Computed values

[r²SCAN] ScAgSn (space group P-6m2): basal-plane resistivity scaling figure of merit (ρ0λ) = 19.83 10⁻¹⁶ Ω m², c-axis resistivity–mean free path product = 11.90 10⁻¹⁶ Ω m²
[PET-OMAD-S (machine-learned potential)] B5N3As2 (space group Imm2): volume = 8.5 Å3/atom
[vdW-DF2] WV5N3 (space group P3m1): computed electronic band gap = 0.00 eV
[rVV10] SnO (space group Pmn2_1), -1% biaxial strain in the (001) plane: lowest q = 0 optical phonon frequency ν_opt (minus sign if imaginary) = 94.48 cm-1
[MACE-MPA-0 (machine-learned potential)] PtNi2Pb (space group I-4m2), on the lattice of PtNi2Ga (remark: without LO-TO splitting): ω_max(Γ) = 268 cm-1
[PBEsol] PtIn2 (space group I4/mcm) (remark: doubtful): density of states N(E) averaged over approximately EF ± 0.2 eV = 0.375 states/eV per atom
[PET-MAD-S 1.6 (machine-learned potential)] LiZrIrSi (space group F-43m): aggregate compressional wave velocity VP = 5.125 km/s, polycrystalline transverse sound velocity = 2.663 km/s, ΘD (elastic) = 360.7 K
[PET-OMAD-S+D3(BJ) (machine-learned potential)] 2H-WSe2: lowest q = 0 optical phonon frequency ν_opt (minus sign if imaginary) = 29.10 cm-1
[HSE06] SrLaAuGa (space group F-43m) (remark: without LO-TO splitting): ω_max(Γ) = 131 cm-1
[PBEsol] AlCo2Ni (space group P4/mmm): volume = 11.0 Å3/atom
[PBEsol+D3(BJ)] tetragonal SiS2: computed minimum vertical band gap = 3.206 eV
[vdW-DF3-opt2] Sr2Ca2Ru4SiGe3 (space group I4mm): volume = 21.3 Å3/atom